Ti-Nb-Ru-Al compound TiNb₂Ru₄Al [R3̄m] / WC / calculated band gap 0.00 eV